First-principles data

ordered BaI1.5Br0.5 in #12; r²SCAN+rVV10; rms atomic displacement of barium per Cartesian direction at 298 K 0.160 Å; rms atomic displacement of iodine per Cartesian direction at 298 K 0.170 Å; rms atomic displacement of bromine per Cartesian direction at 298 K 0.157 Å
Be2(BO3)(OH)·H2O in #1; r²SCAN+rVV10; rms atomic displacement of beryllium per Cartesian direction at 298 K 0.081 Å; rms atomic displacement of hydrogen per Cartesian direction at 298 K 0.153 Å; rms atomic displacement of boron per Cartesian direction at 298 K 0.074 Å; rms atomic displacement of oxygen per Cartesian direction at 298 K 0.094 Å
Ho-211 (CuHo2BaO5); r2SCAN meta-GGA; rms atomic displacement of barium per Cartesian direction at 298 K 0.083 Å; rms atomic displacement of holmium per Cartesian direction at 298 K 0.060 Å; rms atomic displacement of copper per Cartesian direction at 298 K 0.067 Å; rms atomic displacement of oxygen per Cartesian direction at 298 K 0.080 Å
Pd7Se2 in #14; r2SCAN meta-GGA; rms atomic displacement of palladium per Cartesian direction at 298 K 0.103 Å; rms atomic displacement of selenium per Cartesian direction at 298 K 0.101 Å
PbCdK2 in #63; r2SCAN meta-GGA; rms atomic displacement of potassium per Cartesian direction at 298 K 0.199 Å; rms atomic displacement of cadmium per Cartesian direction at 298 K 0.177 Å; rms atomic displacement of lead per Cartesian direction at 298 K 0.163 Å
zinc-blende beryllium polonide; r2SCAN meta-GGA; rms atomic displacement of beryllium per Cartesian direction at 298 K 0.108 Å; rms atomic displacement of polonium per Cartesian direction at 298 K 0.089 Å
NdSbO4 (neodymium orthoantimonate) in #14; r2SCAN meta-GGA; rms atomic displacement of neodymium per Cartesian direction at 298 K 0.071 Å; rms atomic displacement of antimony per Cartesian direction at 298 K 0.056 Å; rms atomic displacement of oxygen per Cartesian direction at 298 K 0.083 Å
Rb2Sn(IO3)6 in R-3; r2SCAN meta-GGA; rms atomic displacement of rubidium per Cartesian direction at 298 K 0.130 Å; rms atomic displacement of tin per Cartesian direction at 298 K 0.090 Å; rms atomic displacement of iodine per Cartesian direction at 298 K 0.096 Å; rms atomic displacement of oxygen per Cartesian direction at 298 K 0.130 Å
SmO2H2Cl in #62; r2SCAN meta-GGA; rms atomic displacement of samarium per Cartesian direction at 298 K 0.084 Å; rms atomic displacement of oxygen per Cartesian direction at 298 K 0.093 Å; rms atomic displacement of hydrogen per Cartesian direction at 298 K 0.165 Å; rms atomic displacement of chlorine per Cartesian direction at 298 K 0.114 Å
CaCdGe in P-62m; r2SCAN meta-GGA; rms atomic displacement of calcium per Cartesian direction at 298 K 0.097 Å; rms atomic displacement of cadmium per Cartesian direction at 298 K 0.105 Å; rms atomic displacement of germanium per Cartesian direction at 298 K 0.091 Å
zinc-blende manganese(II) sulfide; r2SCAN meta-GGA; rms atomic displacement of manganese per Cartesian direction at 298 K 0.122 Å; rms atomic displacement of sulfur per Cartesian direction at 298 K 0.115 Å
TbIr2Ge2 in P4/nmm; r2SCAN meta-GGA; rms atomic displacement of terbium per Cartesian direction at 298 K 0.090 Å; rms atomic displacement of iridium per Cartesian direction at 298 K 0.076 Å; rms atomic displacement of germanium per Cartesian direction at 298 K 0.080 Å